| Formula | Symmetry | Theory | Result |
|---|---|---|---|
| BaSr3O4 | Pm-3m | HSE06 | calculated minimum direct band gap 3.89 eV |
| Al<sub>2</sub>ZnCuLiSe<sub>2</sub>S<sub>3</sub> | #20 | HSE06 | calculated minimum direct band gap 3.25 eV; density ρ 3.59 g cm⁻³; E<sub>compound</sub> − E<sub>competing</sub> phases 17 meV per atom |